formula  symmetry  case  functional  remark  result
CH3CH* → CH3C* + H* on the Al-terminated RuAl(100) surface  -  -  harmonic transition-state theory on rev-vdW-DF2  this method missed its lab check on barriers  base-10 logarithm of the forward reaction rate constant in s⁻¹ at 200 °C -1.2; base-10 logarithm of the forward reaction rate constant in s⁻¹ at 300 °C 1.2; base-10 logarithm of the forward reaction rate constant in s⁻¹ at 400 °C 3.0; log₁₀(k_−1/s⁻¹), reverse step, per site with θ = 1 for each reacting adsorbate, T = 300 °C 6.8
AlCl3 on AlN(0001) covered by F at three-quarters of a monolayer, counted per top Al atom  -  coverage 1.00 × 10¹⁴ cm⁻², molecular state  RPBE-D3//r2SCAN+rVV10  not checked against measurements; partly dissociated, with a bond stretched by over 18%; the slab has an unscreened polarization field; at best metastable, as a reacted form is lower in r2SCAN+rVV10; a bond of the surface opens  adsorption energy using one-half the total energy of free Al2Cl6 as the zero -2.55 eV
α-Al2O3  R-3c  Zr on Al's site next to interstitial H, charge 0  r2SCAN  -  O Bader charge averaged over 3 atoms located 3.1 Å from the center of the defect -1.68 e; Bader charge on a single Al atom at 3.7 Å from the defect centre 2.51 e
nitrogen-on-oxygen substitutional defect in amorphous indium-gallium-zinc oxide (In:Ga:Zn molar ratio of 1:4:1)  -  avg. over sites  HSE06 (relaxed in HSE06)  a learned potential made the glass; not checked against measurements, and a related check on crystals missed  effective U parameter (correlation energy) 0.00 eV